First-principles data

We ran DFT-r2SCAN on Rb6TeSe5 (P31m, no. 157) (remark: doubtful: the cell and its end members may not have kept one structure) and found that its energy relative to the composition-weighted average of RbSe and RbTe in their P-62m forms is 5.288 meV per atom.